Computed values

[PET-OMat-S+D3(BJ) (machine-learned potential)] Mg2SnSiN4(100) surface (I-4, #82), 7.1 Å thin film: γ_surf = 3.1 J/m2
[DFT-PBEsol] SrHfSbBi(11-20) surface (R3m, #160), 8.5 Å thin film: γ_surf = 0.8 J/m2
[PET-OMAD-S (machine-learned potential)] Au2CuSn3 (R-3c), (11-20) surface, 11.1 Å film: γ_surf = 0.7 J/m2
[PET-OMat-S (machine-learned potential)] Ni2GaSb (Pmn21), (100) surface, 5.5 Å film: γ_surf = 1.1 J/m2
[RPBE] monoclinic CuF2(001) surface (P2_1/c, #14), 11.7 Å thin film (remark: doubtful: it includes the strain energy of another functional's geometry): γ_surf = 0.3 J/m2
[r2SCAN+D3(BJ)] NaSnN(11-20) surface (P6_3mc, #186), 6.6 Å thin film (remark: doubtful: it includes the strain energy of another functional's geometry): γ_surf = 1.1 J/m2
[DFT-r2SCAN] marcasite FeTe2(010) surface (Pnnm, #58), 15.6 Å thin film (remark: doubtful: it includes the strain energy of another functional's geometry): γ_surf = 1.0 J/m2
[DFT-PBEsol] L12 Ni3Fe (Pm-3m), (111) surface, 6.0 Å film: γ_surf = 2.4 J/m2
[DFT-PBE] ZrTaN2(11-20) surface (P-6m2, #187), 6.1 Å thin film: γ_surf = 2.2 J/m2
[DFT-PBEsol] AgGaSeTe (Cm), (010) surface, 7.9 Å film (remark: doubtful: the cells may differ in a second way, such as a distortion that only some of them made, so their differences needn't come from the stated change): γ_surf = 0.3 J/m2
[DFT-PBEsol] ilmenite-type MgGeO3 (R-3), (0001) surface, 9.3 Å film (remark: doubtful: it includes the strain energy of another functional's geometry): γ_surf = 1.0 J/m2
[MACE-MPA-0 (machine-learned potential)] PdAg3(11-20) surface (P-6m2, #187), 4.2 Å thin film: γ_surf = 1.0 J/m2
[DFT-PBEsol] high-temperature tetragonal NbPO5(100) surface, 16.1 Å thin film: γ_surf = 1.3 J/m2
[DFT-PBE] WCrSi4(100) surface (C2/m, #12), 11.5 Å thin film (remark: doubtful: it includes the strain energy of another functional's geometry): γ_surf = 2.4 J/m2
[DFT-PBEsol] C49 TiSi2(001) surface, 7.1 Å thin film: γ_surf = 1.9 J/m2
[PW91] ZnAs (Pbca), (010) surface, 3.7 Å film (remark: doubtful: it includes the strain energy of another functional's geometry): γ_surf = 0.4 J/m2
[PET-OMAD-S (machine-learned potential)] Al4P2AsSb (Cm), (010) surface, 10.1 Å film: γ_surf = 0.7 J/m2
[rigid-ion Morse (force field)] Mg2ZnO3 (C2/m), (010) surface, 9.1 Å film: γ_surf = 2.0 J/m2
[DFT-PBE] Bi2Sb2Se3Te3(010) surface (Cm, #8), 4.2 Å thin film: γ_surf = 0.2 J/m2
[PBE+D3] wurtzite InN (P63mc), (10-10) surface, 6.1 Å film: γ_surf = 1.3 J/m2
[PET-OMat-S+D3(BJ) (machine-learned potential)] LiGdSe2(11-20) surface (R-3m, #166), 6.1 Å thin film: γ_surf = 1.1 J/m2
[rev-vdW-DF2] VTaC2(10-10) surface (R-3m, #166), 5.2 Å thin film (remark: doubtful: it includes the strain energy of another functional's geometry): γ_surf = 3.8 J/m2
[RPBE] corundum-type In2O3(0001) surface (R-3c, #167), 9.8 Å thin film (remark: doubtful: it includes the strain energy of another functional's geometry): γ_surf = 1.1 J/m2
[PW91] FeB-type TiSi (Pnma), (100) surface, 6.5 Å film (remark: doubtful: it includes the strain energy of another functional's geometry): γ_surf = 2.4 J/m2
[DFT-PBEsol] SiGeO4(100) surface (P2_1, #4), 13.2 Å thin film (remark: doubtful: it includes the strain energy of another functional's geometry): γ_surf = 1.6 J/m2
[MACE-MPA-0 (machine-learned potential)] PdInSn (P3m1), (11-20) surface, 5.1 Å film: γ_surf = 0.6 J/m2
[DFT-r2SCAN] B2NP(11-20) surface (P3m1, #156), 8.6 Å thin film (remark: doubtful: it includes the strain energy of another functional's geometry): γ_surf = -0.1 J/m2
[PBE+D3] InGa2Al2As5(010) surface (Cm, #8), 6.2 Å thin film (remark: doubtful: it includes the strain energy of another functional's geometry): γ_surf = 0.8 J/m2
[DFT-PBEsol] Au3Ag2(001) surface (Immm, #71), 14.3 Å thin film: γ_surf = 1.2 J/m2
[EAM (force field)] MoSi2-type FeAl2 (I4/mmm), (110) surface, 10.5 Å film: γ_surf = 1.1 J/m2
[PET-OMAD-S (machine-learned potential)] wakefieldite (YVO4), (110)-oriented surface, 7.5 Å thin film: γ_surf = 0.8 J/m2
[LDA+U] Th2S3-type Ti2O3 (Pnma), (100) surface, 7.8 Å film (remark: doubtful: it includes the strain energy of another functional's geometry): γ_surf = 1.7 J/m2